Mg2AgCuSb2 [R3m], Cd on the Cu site, 1 in every 4 substituted | PBE | density of states within about 0.4 eV of the Fermi level: 0.187 states/eV per atom
theta-tantalum nitride [P-6m2], neutral H interstitial defect, simulation box of 36 atoms | PBEsol | density of states within about 0.4 eV of the Fermi level: 0.068 states/eV per atom
Hg (mercury) [P6/mmm], neutral single vacancy (14-fold site), simulation box of 27 atoms | PBEsol | density of states within about 0.4 eV of the Fermi level: 0.268 states/eV per atom
PbZrTe3 [R3m], neutral Te-site vacancy (site 3 of 3), simulation box of 35 atoms | LDA | density of states within about 0.4 eV of the Fermi level: 0.336 states/eV per atom
Hf3TiC2N2 [P4mm], S on the N site (next to 2 Hf and 4 Ti), 1 in every 8 substituted | r2SCAN+SOC | density of states within about 0.4 eV of the Fermi level: 0.204 states/eV per atom
GaBSb2 [R3m] | PBE | density of states within about 0.4 eV of the Fermi level: 0.061 states/eV per atom
MoN [P63/mmc] | r2SCAN+SOC | density of states within about 0.4 eV of the Fermi level: 0.381 states/eV per atom
Nb2AsP [Cm] | PBE | density of states within about 0.4 eV of the Fermi level: 0.297 states/eV per atom
TiNbAl6 [C2/m], neutral Al-site vacancy (next to 8 Al, 1 Nb and 3 Ti), simulation box of 24 atoms | LDA | density of states within about 0.4 eV of the Fermi level: 0.501 states/eV per atom
B2 MgAg [Pm-3m] | PBEsol (remark: doubtful: the average over energy may be far from the value at the Fermi level itself, and can even change the other way) | density of states within about 0.4 eV of the Fermi level: 0.293 states/eV per atom
WSiC2 [P3m1], neutral W-on-Si antisite (site 1 of 2), simulation box of 32 atoms | PW91 | density of states within about 0.4 eV of the Fermi level: 0.343 states/eV per atom
C15 TaV2 [Fd-3m], W on the Ta site, 1 in every 8 substituted | r²SCAN | density of states within about 0.4 eV of the Fermi level: 1.286 states/eV per atom